Simulation summary

Ru (space group P63/mmc), ordered alloy with Mo substituting for 1 of 16 Ru atoms, neutral Ru15Mo supercell, space group P-6m2, uniaxial tension along [0001], all other stress components relaxed
functional: r2SCAN meta-GGA
bond length d of the most stretched Ru–Ru pair at a tensile strain of 0%: 2.641 Å
bond length d of the most stretched Ru–Ru pair at a tensile strain of 1%: 2.656 Å
bond length d of the most stretched Ru–Ru pair at a tensile strain of 2.5%: 2.680 Å
bond length d of the most stretched Ru–Ru pair at a tensile strain of 5%: 2.722 Å
bond length d of the most stretched Ru–Ru pair at a tensile strain of 7.5%: 2.765 Å
bond length d of the most stretched Ru–Ru pair at a tensile strain of 8.8%: 2.787 Å